Simulation summary

1. V_O–S complex near the a-SiO2/a-InGaZnO4 interface, 1.3 Å from interface 1 on the amorphous InGaZnO4 side: r2SCAN meta-GGA (remark: one site in one model; shallow levels aren't counted; includes a wider rearrangement of the stack) most stable defect charge state with the Fermi energy at the amorphous InGaZnO4 valence-band edge 4 e, equilibrium defect charge in the n-type limit, E_F = E_C of amorphous InGaZnO4 0.00 e